DFT results

We ran MACE-MPA-0+D3(BJ) (machine-learned potential) on InGa2TeSe2 (P3m1) (+2.4% biaxial strain parallel to (0001)) and found that its volume is 28.9 Å3/atom.

We ran DFT-r2SCAN on ScAlN2 (P4/nmm) and found that its elastic tensor component C33 is 439.3 GPa, its elastic tensor component C44 is 207.3 GPa, its isotropic Poisson ratio (VRH) is 0.190, its aggregate compressional wave velocity VP is 10.55 km/s, its aggregate shear-wave velocity VS is 6.522 km/s and its elastic-constant Debye temperature TD is 993.4 K.

When In3Au6BiSb2 (P1) is calculated with DFT-r2SCAN, the electronic density of states near the Fermi level (within about 0.4 eV) is 0.369 states/eV per atom and the highest zone-center phonon frequency of the computed cell is 134.8 1/cm.

We ran DFT-r2SCAN on Li2Ta2SeS3 (P3m1) ([1-100] axis strained uniaxially by -1.5%) (remark: without LO-TO splitting) and found that its highest phonon wavenumber at q = 0 (without LO–TO splitting) is 455 1/cm.

We ran DFT-PBEsol on Ga4AlAs2Sb3 (Imm2) and found that its volume is 26.2 Å3/atom.

We ran MS1 on Rb2TiBrCl5 (I4mm) and found that its theoretical Eg is 2.40 eV.

We ran DFT-r2SCAN on Si3C (Imm2) and found that its volume is 15.0 Å3/atom.

We ran DFT-PBEsol on Ti4AlC2As (P-6m2) and found that its ΔHf is -0.87 eV/atom.

When Sc4PSe3 (Pm-3m) (+1% biaxial strain parallel to (111)) is calculated with TM, the strain energy Es is 1.393 meV/atom and the mean in-plane stress σ∥ (positive = tensile) is 1.302 GPa.

When Hf2WPd (Cmmm) is calculated with HISS, the theoretical Eg is 0.00 eV.

When Cu2ZnI2Cl2 (Cmm2) is calculated with r²SCAN+SOC, the volume is 26.4 Å3/atom.

When Mg2HgPb (Fm-3m) (on the lattice of Mg2HgGe) is calculated with DFT-HSE06, the theoretical Eg is 0.00 eV.